{"formula": "GaCuIrSr", "sg": "R3m", "xc": "r2SCAN meta-GGA", "D(EF) [per eV per atom]": 0.47}
{"formula": "Zn11Nd3", "sg": "Immm", "xc": "r2SCAN meta-GGA", "D(EF) [per eV per atom]": 0.46}
{"formula": "Bi3OTe3", "sg": "P63/m", "xc": "r²SCAN+rVV10", "D(EF) [per eV per atom]": 0.17}
{"formula": "Tb2FeC4", "sg": "Ibam", "xc": "r2SCAN meta-GGA", "D(EF) [per eV per atom]": 0.039}